| crystal | symmetry | theory | conduction-band effective mass [m_0] |
|---|---|---|---|
| K5AuAs2 | R-3m | r2SCAN | 0.25 |